Simulation summary

## CaPtRhO6 (P-31c)
r2SCAN results
dNN(Rh–O): 1.95 angstrom
dNN(Pt–O): 1.97 angstrom
dNN(Ca–O): 2.36 angstrom

## La11Mg9Ag4 (Cmmm)
r2SCAN results
E_f: -0.18 eV atom⁻¹